Computed values

α-quartz SiO2 (P3221), P on Si's site next to P on Si's site, net spin 0 μB at charge +2 and 1 μB at charge +1
functional: HISS
remark: one charge is never the lowest (negative U); the pair isn't bound at some charges; one vibration describes it poorly; such values missed their lab check
Huang-Rhys parameter for charge state +2, from the relaxed geometry of charge state +1: 100
effective vibrational energy ħΩ of the charge +2 state along the +2/+1 configuration coordinate: 38 meV
effective vibrational energy ħΩ of the charge +1 state along the +2/+1 configuration coordinate: 36 meV
photoluminescence linewidth at 0 K for recombination of a valence-band hole with the defect in charge state +1: 0.81 eV

β-Ga2O3 (C2/m), Li on Ga's site next to S on O's site, charge +1, spin 1/2, on the Ga site with 4 O at a mean 1.84 Å and the O site with 3 Ga at a mean 1.91 Å, about C1 symmetry, nucleus: O with 1 Li at 1.79 Å and 2 Ga at 1.79 to 1.84 Å, 2.78 Å from the atom with the most spin
functional: r2SCAN on HSE06 geometries
remark: this charge is never the stable one; in a test radical the isotropic part was over 25% off the all-electron value
¹⁷O isotropic hyperfine coupling constant: -11.5 MHz
¹⁷O anisotropic HFCC A<sub>aniso</sub> (A∥ = A<sub>iso</sub> + 2A_aniso): -7.40 MHz

adsorbed GeH<sub>4</sub> on bare Cu(100), coverage 0.99 per nm², reacted: split into GeH3 (on Cu) and H (on Cu), 1 Ge-H bond opened
functional: vdW-DF2
remark: the same calculation in r2SCAN+rVV10 missed its lab check
E<sub>ads</sub> for reactive adsorption from the gas phase (negative if exothermic): -0.15 eV

amorphous Ga-Zn-O with Ga:Zn = 1:1, Ga atom (bonded to 4 O at 1.84 to 1.91 Å) (the higher in coupling of 2 such), pristine, quenched model 8
functional: DFT (r2SCAN)
remark: such values missed their lab check; a learned potential made the glass
⁷¹Ga quadrupole coupling constant (C_Q): 10.3 MHz
electric-field-gradient (EFG) asymmetry η: 0.43

Ti(0001) with 0.8×10¹⁴ Cl/cm² on its terrace, etch step *TiCl3 + *Cl → TiCl4(g) (the Ti is an adatom, and takes Cl from the terrace), 1.19 nm² surface cell
functional: rev-vdW-DF2//r2SCAN+rVV10
remark: not checked against measurements; its electronic state is in doubt; r2SCAN+rVV10's magnetism here may be an artefact
ΔE to the separated products: 5.56 eV
reaction energy to the adsorbed product in its most stable configuration found: 0.29 eV
product desorption energy, starting from its lowest-energy adsorption mode found: 5.26 eV

a single Mn adatom on Ir(111) under 3% of biaxial tension
functional: r2SCAN+rVV10
remark: this method missed its lab check on metal adatoms; the program warned about an electronic state
E<sub>ads</sub> (vs. isolated atom, negative = bound): -4.162 eV

reaction Hf(HN(CH3)2)CpN* → HfCpN* + HN(CH3)2* on Hf/N-terminated HfN(100)
functional: optB88-vdW//rev-vdW-DF2
remark: the same calculation in rev-vdW-DF2 missed its lab check
energy barrier for the surface reaction from the adsorbed initial state: 0.41 eV

Pb/1T-HfSe<sub>2</sub> monolayer with one upper-face Se monovacancy (one Pb atom, no substrate)
functional: r2SCAN+rVV10
remark: not checked against measurements; may not be converged; assumes that the spin changes freely
penetration barrier from above, relative to the landing site: 3.98 eV
energy barrier for penetration through the sheet from below, measured from the landing site: 2.63 eV

molybdenum (Im-3m, no. 229), Cu-Cu pair (Cu on Mo's site), supercell with 108 lattice sites
functional: DFT (r2SCAN)
pair separation r(Cu–Cu) for the most stable structure identified: 2.66 Å

amorphous In-Ga-O with In:Ga = 1:1, H atom (of a hydroxyl; nearest O at 0.980 and 1.66 Å; its O has In at 2.09 Å (which has 6 O), In at 2.23 Å (5 O)) at interstitial H (charge -1; as a hydroxyl; nearest metals Ga at 2.4 Å, In at 2.5 Å, In at 2.6 Å, Ga at 2.6 Å and Ga at 2.8 Å)
functional: DFT (r2SCAN)
remark: such values missed their lab check, which had only other elements; a learned potential made the glass; it may ionize in a larger cell; metals trap two of the electrons, and in HSE06 such forms are almost never as stable as charge +1; includes a lasting rearrangement of the glass
C_Q(²H): 0.233 MHz
electric-field-gradient (EFG) asymmetry η: 0.04

rupture of the Si–N bond of Si(NHSiH<sub>3</sub>)(NH<sub>2</sub>)<sub>2</sub>-NH<sub>2</sub> (a molecular model of silicon nitride) by the OH⁻ anion together with the N(CH<sub>3</sub>)<sub>4</sub>⁺ cation in water, associative reaction path, 1 M etchant as a preformed complex, 3 added explicit waters
functional: ωB97M-V/C-PCM//B3LYP-D4
remark: this method missed its lab check; in ωB97M-V/SMD it lies below a neighboring minimum, so is no barrier from that side
relative Gibbs energy of TS2 (hydrogen transfer, 25 °C, separated reactants as zero): 41.4 kJ mol⁻¹
free energy of the third transition state (Si-N bond breaking) with respect to the isolated reactants at 25 °C: 18.4 kJ mol⁻¹

amorphous Ga-Zn oxide (Ga:Zn = 2:1), Zn atom (bonded to 4 O; 2.37 Å from the defect) at interstitial H (charge -1; as a hydroxyl; nearest metals Zn at 2.4 Å, Ga at 2.4 Å, Ga at 2.4 Å, Zn at 2.5 Å and Ga at 2.6 Å)
functional: LAK on r2SCAN geometries
remark: such values missed their lab check; a learned potential made the glass; metals trap two of the electrons; includes a lasting rearrangement of the glass
QCC C_Q for Zn-67: -34.5 MHz

gaseous RhCp(OH2), name: aqua(cyclopentadienyl)rhodium
functional: binary-encounter-Bethe (BEB) theory on G0W0 levels//ωB97X-D3(BJ)
remark: not checked against measurements
total electron-impact ionization cross section at 50 eV: 23.7 Å²
total electron-impact ionization cross section at 70 eV: 24.6 Å²
total electron-impact ionization cross section at 100 eV: 23.8 Å²
total electron-impact ionization cross section at 200 eV: 18.9 Å²
total electron-impact ionization cross section at 500 eV: 11.1 Å²
total electron-impact ionization cross section at 1000 eV: 6.76 Å²

reaction Rh(acac)(cod)* + O* → Rh(cyclo[CH2CH2CHCHCH2CHCHCH])(acac)* + OH* on Rh(211), acac: acetylacetonate, cod: 1,5-cyclooctadiene
functional: harmonic transition-state theory on optB88-vdW//rev-vdW-DF2
remark: the same calculation in rev-vdW-DF2 missed its lab check on barriers; an adsorbate's ring lies on the surface, and has nearly left its metal; the barrier may be far too high, as the path may not begin at the reactant's lowest pose
log10(k<sub>rev</sub>/s⁻¹) at 300 °C, per site at unit coverages: -8.3

homogeneous gas reaction in which MoO<sub>2</sub>Cl<sub>2</sub> and BBr<sub>3</sub> swap ligands to yield MoO<sub>2</sub>BrCl and BBr<sub>2</sub>Cl
functional: ωB97M-V//ωB97X-D3(BJ)
remark: not checked against measurements
singlet TS enthalpy at 298 K with respect to the isolated reactants (step 1 of 2): 29.9 kJ mol⁻¹

amorphous HfO2 on amorphous Al2O3, O atom (bonded to 4 Hf at 2.02 to 2.19 Å; 1.9 Å from the defect's centre; 1.6 Å into the amorphous HfO2 from the interface) at an O vacancy (charge +2; 0.5 Å into the amorphous HfO2 from the interface) in a stack
functional: r2SCAN ΔSCF on HSE06 geometries
remark: atoms' shifts narrowly missed their lab check; one small model of the interface; includes a wider rearrangement of the stack; atoms move off their sites
O 1s chemical shift from the average binding energy in the bulk-like region of the amorphous HfO<sub>2</sub> in the absence of the defect: 1.15 eV

zirconium nitride (Fm-3m, no. 225), iron diffusion by exchange with a vacancy, substitutional on the N site, paired with V_N
functional: RPBE on r2SCAN geometries
remark: not checked against measurements
vacancy–solute binding energy, positive for attraction: 0.02 eV

4H-silicon carbide, interstitial hydrogen paired with substitutional oxygen on the carbon site (H<sub>i</sub>–O<sub>C</sub>), C(h) site, total magnetization 0 μ_B (q = +3) and 1 μ_B (q = +2)
functional: DD-r2SCAN
remark: one charge is never the lowest (negative U); the pair isn't bound at some charges
(3+/2+) charge transition level above the VBM: 1.50 eV
(3+/2+) charge transition level below the CBM: 2.01 eV

gaseous Sn(O2CH), name: (formato)tin
functional: binary-encounter-Bethe (BEB) theory on G0W0 levels//ωB97X-D3(BJ)
remark: not checked against measurements
rate coefficient for ionization by electron impact (Maxwell–Boltzmann distribution, k_BT_e = 2 eV): 9.1e-16 m³/s
rate coefficient for ionization by electron impact (Maxwell–Boltzmann distribution, k_BT_e = 3 eV): 4.4e-15 m³/s
rate coefficient for ionization by electron impact (Maxwell–Boltzmann distribution, k_BT_e = 5 eV): 1.9e-14 m³/s
rate coefficient for ionization by electron impact (Maxwell–Boltzmann distribution, k_BT_e = 10 eV): 7.8e-14 m³/s

the reaction SiH3N(CH3)2* → N(CH3)2* + SiH3* on Si-terminated C54-TiSi2(111) precovered with 8.8 Br per nm², 1.36 nm² cell
functional: harmonic transition-state theory on r2SCAN+rVV10//rev-vdW-DF2
remark: the same calculation in rev-vdW-DF2 missed its lab check on clean surfaces' barriers; the layer has a lower arrangement that the search missed; the surface itself rearranges; the layer rearranges into a higher form than its reference, and a lower one may exist; the search may have missed a lower arrangement of the layer; may include a further rebuilding of the surface; the layer is metastable; only an estimate, as no saddle converged; may be too fast, as any rise to the separated fragments isn't counted
base-10 logarithm of the reaction probability per incident gas molecule at 300 °C, if not blocked by the layer: -21.5

monoclinic hafnium oxide, substitutional silicon on the hafnium site paired with substitutional lanthanum on the hafnium site (SiHf–LaHf), charge -1, atom: O with 1 Si at 1.67 Å, 1 Hf at 2.13 Å and 1 La at 2.38 Å, 1.7 Å from the defect
functional: r2SCAN ΔSCF
remark: such values missed their lab check
ΔE<sub>B</sub>(O 1s) relative to the same site in the perfect lattice: 0.48 eV
O 1s core-level binding energy shift relative to the average over O sites in the perfect crystal: 0.23 eV
O 1s initial-state CLS vs. the equivalent site in defect-free bulk: 0.19 eV
ΔE<sub>B</sub>(O 1s) due to final-state effects (vs. the same site in the pristine host): 0.29 eV

CH<sub>2</sub>CNH adsorbed on the (010) surface of NiSi with mixed Ni/Si termination (lattice parameters b < a < c)
functional: rev-vdW-DF2
ΔE<sub>ZPE</sub> upon adsorption: 0.1 eV
total net Bader charge summed over the adsorbate atoms: -1.39 e
work function shift on adsorption at 1 adsorbate per 1.16 nm²: -0.44 eV
highest harmonic vibrational frequency of the adsorbate: 3407 cm⁻¹

amorphous InGaZnO_x (In/Ga/Zn molar ratio 5/1/3), In atom (neighbours O at 2.06, 2.06, 2.06, 2.09 and 2.25 Å; nearest metal Ga at 3.05 Å), pristine, quenched model 6
functional: HSE06 ΔSCF on r2SCAN geometries
remark: not checked against measurements; a learned potential made the glass
XPS chemical shift ΔE<sub>b</sub> of the In 3d level relative to its mean in the defect-free film: -0.09 eV

C-type yttrium oxide, vacant yttrium site paired with substitutional germanium on the yttrium site (VY–GeY), charge -1, spin 1/2, on the Y site with 6 O at a mean 2.28 Å and the Y site with 6 O at a mean 2.28 Å, about C1 symmetry, nucleus: Y with 6 O at 2.20 to 2.49 Å, 2.21 Å from the atom with the most spin
functional: PBEsol on HSE06 geometries
remark: this charge is never the stable one
spin density integrated over the atom's Voronoi cell: -0.012 electrons

aqueous conversion of [Ce(C2H4O7P2)(H2O)4]⁻ (roughly pentagonal bipyramidal, doublet, ligand bound by 3 phosphoryl O, protonated at alcohol O) to [Ce(C2H5O7P2)(OH)(H2O)3]⁻ (octahedral, doublet, ligand bound by 2 phosphoryl O, protonated at alcohol O and phosphoryl O), balanced by liquid water; ligand, in any protonation state: 1-hydroxyethane-1,1-diphosphonate
functional: r2SCAN-D4/SMD//B3LYP-D4 with no outer waters
remark: not checked against measurements; Ce's f orbital was held fixed, which can move it by several kJ/mol
ΔG° at 25 °C: 9.1 kJ mol⁻¹

zinc-blende gallium arsenide, substitutional tellurium on the arsenic site paired with substitutional oxygen on the arsenic site (TeAs–OAs), charge +1, spin 1/2, about C1 symmetry, nucleus: O with 3 Ga at 1.97 to 2.02 Å, part of the defect, 3.04 Å from the atom with the most spin
functional: r2SCAN on HSE06 geometries
remark: this charge is never the stable one
¹⁷O quadrupolar coupling constant C<sub>Q</sub>: 6.82 MHz
spin density integrated over the atom's Voronoi cell: 0.085 electrons

fourth transition state in the aqueous cleavage of the Si-O bond of Si(OH)2F-OH by water (helped by H3PO4), 3 further explicit waters, etchant at 1 mol/L, associative path; at this point: Si-O breaks
functional: ωB97M-V/SMD//B3LYP-D4
Wiberg bond index of the Si–O bond to the leaving group: 0.23
IAO atomic charge at the Si centre: 1.95 e
IAO partial charge of the leaving oxygen atom: -0.74 e

O vacancy near the interface of a nitrogen-treated SiO<sub>2</sub> layer on Si(001), 5.4 Å deep in amorphous SiO<sub>2</sub> measured from interface 1, site bonded to 2 Si atoms, Fermi level at the VBM of Si, O<sub>2</sub> molecules as reservoir
functional: DFT (r2SCAN)
remark: one site in one model; not checked against measurements
defect formation energy E<sub>f</sub> for q = 0: 5.22 eV

amorphous InGaZnO_x (In/Ga/Zn molar ratio 1/1/2), O atom (of a hydroxyl; neighbours Zn at 2.00 Å (which has 4 O), Zn at 2.05 Å (3 O), Zn at 2.05 Å (6 O); H at 0.980 Å; 0.98 Å from the defect) at interstitial H (charge -1; as a hydroxyl; nearest metals Zn at 2.5 Å, Zn at 2.5 Å, Zn at 2.7 Å, Ga at 2.8 Å and In at 3.1 Å)
functional: HSE06 ΔSCF on r2SCAN geometries
remark: a learned potential made the glass; it may ionize in a larger cell; metals trap two of the electrons, and in HSE06 such forms are almost never as stable as charge +1; includes a lasting rearrangement of the glass; without the cell's charged background, about 0.2 eV higher per unit of positive charge
XPS chemical shift ΔE<sub>b</sub> of the O 1s level relative to its mean in the defect-free film: 0.69 eV

Zr on Nb's site in amorphous Ni60Nb40, mean over sites
functional: DFT (r2SCAN)
remark: this method missed its lab check; a learned potential made the glass; only 2 sites gave a value; sites were chosen for an easy hop of the host's atom
difference in vacancy-mediated diffusion activation energy from Nb self-diffusion, taken as barrier difference less vacancy binding energy: -0.64 eV

gas-phase dissociation MgCp(SiMe3) → MgCp + SiMe3
functional: r2SCAN-D4//ωB97X-D3(BJ)
remark: not checked against measurements
bond dissociation energy at 0 K: 2.22 eV

reaction Ni(Me-amd)2* → Ni(Me-amd)* + Me-amd* on Al/Ni-terminated NiAl(110) precovered with 7.3 CH3 per nm², 1.64 nm² cell, Me-amd: N,N'-dimethylacetamidinate
functional: rev-vdW-DF2
remark: this method missed its lab check on clean surfaces' barriers; the surface itself rearranges; a bond is so stretched that an adsorbate may be little more than its pieces; the layer rearranges into a higher form than its reference, and a lower one may exist
energy barrier for the surface reaction from the adsorbed initial state: 0.47 eV